Nb4Pd5Pt (Amm2, no. 38); DFT (r2SCAN); density of states within about 0.4 eV of the Fermi energy: 0.702 states/eV per atom; ΔH_mix relative to Nb2Pt3 (I4/mmm) and Nb2Pd3 (I4/mmm): 8.853 meV atom⁻¹
Co2HfSi2 (I4/mmm, no. 139); HSE03; density of states within about 0.4 eV of the Fermi energy: 0.315 states/eV per atom
AuAgCuIn (P3m1, no. 156), neutral copper-on-silver antisite defect, supercell size: 36 atoms; DFT-PBEsol; density of states within about 0.4 eV of the Fermi energy: 0.287 states/eV per atom
Cr2Ga (I4/mmm, no. 139); DFT (LDA); density of states within about 0.4 eV of the Fermi energy: 0.792 states/eV per atom